With optB88-vdW//rev-vdW-DF2, we obtain for the reaction RuCp2* → Ru(cyclo[CCHCHCHCH])(Cp)* + H* on Ru(0001) precovered with 10.1 O per nm² (1.59 nm² cell) (remark: the same calculation in rev-vdW-DF2 missed its lab check on clean surfaces' barriers; the barrier may be too low, as DFT didn't follow the whole path; any barrier to entering the layer is left out) an apparent activation energy relative to the gas-phase reactant of -0.84 eV.
Calculations on La on Hf's site next to interstitial H in monoclinic HfO2 (space group P21/c) (net spin 1 μB at charge +1 and 0 μB at charge 0, in a metastable form at charge 0) with HISS (remark: this method missed its lab check) yield a (+/0) thermodynamic transition level above the valence band edge of 0.99 eV and a (+/0) thermodynamic transition level below the conduction band edge of 5.59 eV.